First-principles data

At the DD-PBE0 on HSE06 geometries level, an aluminum-for-silicon substitution next to a boron-for-silicon substitution (AlSi–BSi) in hafnon (HfSiO4) (charge -1, spin 1/2, about Cs symmetry, nucleus: Hf with 8 O at 2.08 to 2.36 Å, 2.36 Å from the atom with the most spin) shows a net spin on the atom (in its Voronoi cell) of -0.009 electrons. According to PBEsol on HSE06 geometries, P on Ge's site next to a vacancy of Ge in diamond-cubic Ge (Fd-3m) (at the measured lattice, charge -2, spin 1/2, about Cs symmetry, nucleus: Ge with 3 Ge at 2.48 to 2.53 Å, with the most spin, mean of 2 alike) (remark: probably depends on the cell's size; sensitive to the k-mesh) has a net spin on the atom (in its Voronoi cell) of 0.113 electrons.